## RuV₅ (space group Cmmm, #65)
PBEsol results
remark: doubtful: two programs disagree under PBEsol
power reflection coefficient at 589 nm: 56.44 %
refractive index n (λ = 589 nm): 3.392
extinction coefficient k at 589 nm: 3.444
refractive index n (λ = 193 nm): 0.996
extinction coefficient k at 193 nm: 2.297

## Ag₄S₂Se₃Te (space group Cm, #8)
PBEsol results
power reflection coefficient at 589 nm: 58.21 %
refractive index n (λ = 589 nm): 2.646
extinction coefficient k at 589 nm: 3.469
refractive index n (λ = 193 nm): 1.185
extinction coefficient k at 193 nm: 1.653